## tetragonal AuInPt2 (P4/mmm, No. 123)
SCAN+rVV10 results
V/N: 16 Å3/atom

## LaYGeMoO8 (I-4)
GGA-PBEsol results
average high-frequency dielectric constant: 4.782
orientationally averaged refractive index in the long-wavelength limit: 2.187
birefringence Δn (ne − no): -0.063

## tetragonal Ca2MgNP (P4/mmm, No. 123)
GGA-PBEsol results
enthalpy of formation: -1.0 eV atom⁻¹

## hexagonal CoMo3Rh2 (P-6m2, No. 187)
GGA-PBEsol results
transverse acoustic velocity vT in polycrystalline form: 3.053 km/s
Debye temperature from elastic constants: 425.3 K